Q: What does r2SCAN+rVV10 give for C5H16ClN2O4PPd (P-1)?
A: The H–Cl nearest-neighbor distance is 2.28 angstrom.

Task: estimate the r²SCAN result for YCuGa₃ (I-4m2, tetragonal).
Answer: nearest-neighbour spacing d(Ga–Ga) 2.43 angstrom, Cu–Ga nearest-neighbor distance 2.49 angstrom and Y–Ga nearest-neighbor distance 3.11 angstrom

Task: estimate the r²SCAN result for LaRhPd2Al4 (R-3m).
Answer: Rh–Al nearest-neighbor distance 2.53 angstrom, Pd–Al nearest-neighbor distance 2.57 angstrom and La–Al nearest-neighbor distance 3.22 angstrom

Task: estimate the r²SCAN result for CrPd12Cu3 (P4/mmm).
Answer: Pd–Cu nearest-neighbor distance 2.71 angstrom, nearest-neighbour spacing d(Pd–Pd) 2.71 angstrom and Cr–Pd nearest-neighbor distance 2.72 angstrom